Relaxed structures from a DFT study of the reaction Si2H6(g) → SiH3* + SiH3* (dissociative adsorption; SiH3 goes to the Ga atom and SiH3 to the As atom) at the two atoms of one dimer (bare Ga and bare As) on clean GaAs(001)-c(4×4)α

They can include metastable forms and reference structures, such as a clean host or a free molecule. Learned potentials proposed many of the starting structures, and made any amorphous part.

A slab (As35Ga27H18Si2), relaxed in r2SCAN+rVV10 with the first 28 atoms held:
82
Lattice="11.2954 0 0 0 11.2954 0 0 0 27.5" pbc="T T F"
H 0.589 0.589 6
H 6.237 0.589 6
H 2.235 2.235 6
H 7.882 2.235 6
H 5.058 5.058 6
H 10.706 5.058 6
H 0.589 6.237 6
H 6.237 6.237 6
H 2.235 7.882 6
H 7.882 7.882 6
H 5.058 10.706 6
H 10.706 10.706 6
As 1.412 1.412 6.994
As 7.06 1.412 6.994
As 4.236 4.236 6.994
As 9.883 4.236 6.994
As 1.412 7.06 6.994
As 7.06 7.06 6.994
As 4.236 9.883 6.994
As 9.883 9.883 6.994
Ga 2.824 0 8.406
Ga 8.472 0 8.406
Ga 0 2.824 8.406
Ga 5.648 2.824 8.406
Ga 2.824 5.648 8.406
Ga 8.472 5.648 8.406
Ga 0 8.472 8.406
Ga 5.648 8.472 8.406
As 9.877 1.435 9.815
As 4.232 1.46 9.82
As 1.461 4.232 9.819
As 7.097 4.203 9.814
As 4.204 7.097 9.815
As 9.886 7.106 9.823
As 1.435 9.876 9.816
As 7.105 9.887 9.82
Ga 0.027 0.027 11.226
Ga 5.698 0.053 11.206
Ga 5.617 5.616 11.168
Ga 0.056 5.697 11.204
Ga 2.902 2.902 11.274
Ga 8.555 2.881 11.26
Ga 2.881 8.555 11.262
Ga 8.599 8.603 11.257
As 7.084 7.091 12.439
As 1.461 1.463 12.603
As 10.028 4.233 12.629
As 4.237 10.023 12.635
As 7.128 1.456 12.659
As 1.459 7.127 12.661
As 4.272 4.27 12.757
As 9.969 9.975 12.768
Ga 8.484 5.67 13.796
Ga 5.655 8.467 13.815
Ga 2.838 0.157 14.13
Ga 5.636 2.726 14.128
Ga 0.148 2.832 14.133
Ga 2.729 5.631 14.131
Ga 8.659 0.258 14.173
Ga 0.254 8.662 14.163
As 9.855 7.098 15.254
As 7.097 9.846 15.257
As 7.147 4.328 15.396
As 4.315 7.129 15.437
As 10.167 1.401 15.723
As 4.239 1.46 15.688
As 1.461 4.23 15.681
As 1.392 10.174 15.711
Ga 3.569 9.315 16.123
Ga 9.32 3.588 16.168
Ga 6.477 6.474 16.276
As 10.886 5.427 16.79
As 8.202 8.193 16.779
As 5.406 10.856 16.784
H 4.421 4.288 17.718
H 6.964 1.894 17.908
H 6.12 5.932 18.202
H 8.503 3.66 18.529
Si 5.491 4.628 18.683
Si 7.189 3.016 18.848
H 4.907 4.981 20.003
H 7.266 2.503 20.24

A slab (As35Ga27H18Si2), relaxed in r2SCAN+rVV10 with the first 28 atoms held:
82
Lattice="11.2954 0 0 0 11.2954 0 0 0 27.5" pbc="T T F"
H 0.589 0.589 6
H 6.237 0.589 6
H 2.235 2.235 6
H 7.882 2.235 6
H 5.058 5.058 6
H 10.706 5.058 6
H 0.589 6.237 6
H 6.237 6.237 6
H 2.235 7.882 6
H 7.882 7.882 6
H 5.058 10.706 6
H 10.706 10.706 6
As 1.412 1.412 6.994
As 7.06 1.412 6.994
As 4.236 4.236 6.994
As 9.883 4.236 6.994
As 1.412 7.06 6.994
As 7.06 7.06 6.994
As 4.236 9.883 6.994
As 9.883 9.883 6.994
Ga 2.824 0 8.406
Ga 8.472 0 8.406
Ga 0 2.824 8.406
Ga 5.648 2.824 8.406
Ga 2.824 5.648 8.406
Ga 8.472 5.648 8.406
Ga 0 8.472 8.406
Ga 5.648 8.472 8.406
As 9.876 1.436 9.816
As 4.232 1.462 9.819
As 1.46 4.232 9.82
As 7.098 4.202 9.815
As 4.203 7.096 9.814
As 9.887 7.105 9.82
As 1.435 9.877 9.816
As 7.106 9.887 9.822
Ga 0.025 0.027 11.226
Ga 5.698 0.058 11.203
Ga 5.616 5.615 11.168
Ga 0.053 5.697 11.205
Ga 2.902 2.902 11.274
Ga 8.556 2.881 11.265
Ga 2.88 8.554 11.261
Ga 8.602 8.599 11.255
As 7.092 7.083 12.436
As 1.461 1.462 12.602
As 10.027 4.237 12.636
As 4.237 10.026 12.627
As 7.126 1.458 12.664
As 1.454 7.128 12.66
As 4.27 4.271 12.759
As 9.97 9.97 12.768
Ga 8.47 5.657 13.813
Ga 5.671 8.477 13.795
Ga 2.835 0.15 14.126
Ga 5.633 2.728 14.135
Ga 0.158 2.838 14.135
Ga 2.726 5.638 14.13
Ga 8.659 0.252 14.171
Ga 0.25 8.657 14.171
As 9.841 7.098 15.262
As 7.096 9.849 15.26
As 7.137 4.317 15.428
As 4.327 7.146 15.393
As 10.173 1.395 15.716
As 4.227 1.457 15.681
As 1.461 4.242 15.693
As 1.394 10.168 15.715
Ga 9.319 3.575 16.131
Ga 3.58 9.321 16.126
Ga 6.463 6.468 16.288
As 10.861 5.415 16.791
As 8.187 8.194 16.788
As 5.413 10.872 16.79
H 4.478 4.177 17.51
H 2.261 7.082 17.994
H 5.851 6.05 18.176
Si 4.715 5.128 18.619
Si 2.859 6.435 19.187
H 5.281 4.418 19.796
H 1.859 5.557 19.843
H 3.302 7.481 20.144

A slab (As35Ga27H18Si2), relaxed in r2SCAN+rVV10 with the first 28 atoms held:
82
Lattice="11.2954 0 0 0 11.2954 0 0 0 27.5" pbc="T T F"
H 0.589 0.589 6
H 6.237 0.589 6
H 2.235 2.235 6
H 7.882 2.235 6
H 5.058 5.058 6
H 10.706 5.058 6
H 0.589 6.237 6
H 6.237 6.237 6
H 2.235 7.882 6
H 7.882 7.882 6
H 5.058 10.706 6
H 10.706 10.706 6
As 1.412 1.412 6.994
As 7.06 1.412 6.994
As 4.236 4.236 6.994
As 9.883 4.236 6.994
As 1.412 7.06 6.994
As 7.06 7.06 6.994
As 4.236 9.883 6.994
As 9.883 9.883 6.994
Ga 2.824 0 8.406
Ga 8.472 0 8.406
Ga 0 2.824 8.406
Ga 5.648 2.824 8.406
Ga 2.824 5.648 8.406
Ga 8.472 5.648 8.406
Ga 0 8.472 8.406
Ga 5.648 8.472 8.406
As 9.876 1.436 9.814
As 4.233 1.459 9.821
As 1.46 4.233 9.821
As 7.094 4.206 9.811
As 4.205 7.096 9.813
As 9.885 7.106 9.824
As 1.437 9.875 9.814
As 7.106 9.885 9.824
Ga 0.026 0.024 11.22
Ga 5.698 0.053 11.209
Ga 5.618 5.619 11.169
Ga 0.055 5.7 11.208
Ga 2.904 2.904 11.273
Ga 8.55 2.882 11.254
Ga 2.883 8.554 11.258
Ga 8.598 8.598 11.264
As 7.083 7.084 12.452
As 1.461 1.459 12.593
As 10.013 4.238 12.626
As 4.237 10.018 12.635
As 7.127 1.465 12.659
As 1.467 7.127 12.662
As 4.276 4.275 12.758
As 9.973 9.972 12.767
Ga 8.467 5.655 13.822
Ga 5.656 8.467 13.824
Ga 2.836 0.154 14.122
Ga 5.639 2.737 14.135
Ga 0.141 2.834 14.108
Ga 2.74 5.639 14.136
Ga 8.659 0.26 14.162
Ga 0.262 8.66 14.164
As 9.863 7.1 15.245
As 7.1 9.862 15.247
As 7.135 4.32 15.46
As 4.325 7.134 15.467
As 10.174 1.398 15.706
As 4.231 1.463 15.673
As 1.45 4.224 15.656
As 1.4 10.173 15.713
Ga 9.331 3.581 16.132
Ga 3.586 9.334 16.137
Ga 6.503 6.496 16.292
As 10.885 5.418 16.779
As 8.223 8.222 16.762
As 5.423 10.887 16.786
H 3.815 3.693 17.964
H 6.289 6.163 18.237
H 2.666 5.834 18.295
Si 3.528 4.796 18.91
Si 5.556 5.78 19.511
H 2.877 4.268 20.135
H 6.496 4.868 20.207
H 5.434 7.054 20.262
